Calculated properties

[PBE] FeB-type HfSi(100) (No. 62), 3.4 Å thick film: workfunction = 3.12 eV
[HSE06@PBE] AlBN2 (P3m1), (11-20) surface, 5.7 Å film: valence band maximum below the vacuum level = 5.95 eV
[PBEsol] TiNiSi4 (P4/mmm), (101) surface, 6.3 Å film: mean density of states in a window of roughly ±0.2 eV centred on E_F = 0.411 states/eV per atom
[MACE-MPA-0 (machine-learned potential)] tetragonal ordered Hf0.5Zr0.5Si0.5Ge0.5O4 (No. 119): ΔE_f = -3.01 eV/atom
[PBE] orthorhombic Mo1 Si6 W2 (No. 69), neutral point defect V_W, calculated in a cell of 27 atoms: mean outward relaxation of the nearest neighbours around the defect = -0.028 angstrom, maximum host-atom displacement Δr_max = 0.043 angstrom
[r²SCAN] trigonal As2 Ga2 In1 P1 (No. 156), point defect Si_Ga (next to 1 As and 3 P), 25% Si-doped: calculated gap between the highest occupied and lowest unoccupied levels = 0.000 eV
[r²SCAN] HfTiSi2 (Pmc21): mean density of states in a window of roughly ±0.2 eV centred on E_F = 0.237 states/eV per atom
[PET-OMat-S (machine-learned potential)] WMoGe2Si2 (C2/m): ΔE_f = -0.19 eV/atom
[PET-OMat-S (machine-learned potential)] Te1 Zn1, neutral point defect V_Te, 32-atom supercell, Te-rich conditions: formation enthalpy = 2.96 eV
[HSE06@PBE] trigonal ordered In0.5Ga0.5Se (No. 156), point defect Al_Ga (site 2 of 2), substituted fraction x = 1/8: calculated largest energy gap near the Fermi level = 1.046 eV, calculated gap between the highest occupied and lowest unoccupied levels = 1.046 eV
[PBE] orthorhombic CaH2(100), 5.9 Å thick film: valence band maximum below the vacuum level = 5.50 eV
[PBEsol] YScInN3 (P3m1): G_VRH = 105.5 GPa, Young's modulus E in the Hill approximation = 265.8 GPa, elastic constant C11 = 353.4 GPa, elastic constant C12 = 112.2 GPa, elastic constant C13 = 97.48 GPa
[MACE-MPA-0 (machine-learned potential)] tetragonal K1 O3 Ta1 (No. 123), neutral point defect V_Ta, biaxially strained by -1% in the (001) plane, supercell of 30 atoms, pure-element chemical potentials: formation enthalpy = 17.32 eV
[HSE06] monoclinic O3 Sc2(100) (No. 12), 5.6 Å thick film: calculated E_g (direct) = 5.532 eV; vs measured: bulk O3 Sc2 (cubic, Ia-3): band gap = 6.0 eV
[PBEsol] rhombohedral N3 Ta1 W2 (No. 155): mean density of states in a window of roughly ±0.4 eV centred on E_F = 0.439 states/eV per atom, mixing enthalpy with respect to P-6m2 WN and P-6m2 TaN = -6.276 meV/atom
[PBEsol] cubic Ba1 Hg1 (No. 221): mean density of states in a window of roughly ±0.4 eV centred on E_F = 0.734 states/eV per atom